DFT results

We ran r2SCAN+rVV10 on the sodium copper sulfide NaCu2S2 [R-3m, no. 166] and found that its optical transmission window width above the lowest-energy plasmon is 0.16 eV, its hyperbolic window width ΔE is 0.88 eV, its chroma is 17, its CIELAB lightness is 39, its red–green coordinate a* is 17 and its CIE b* is -3.